Sn2Ge3SiN8 (space group Pm)
functional: PET-MAD-S 1.6 (machine-learned potential)
elastic Debye temperature: 487.7 K

wurtzite InSb
functional: r2SCAN+D3(BJ)
elastic Debye temperature: 202.4 K
measured: InSb (F-43m): Debye temperature 200 K (calorimetric, limit at 0 K)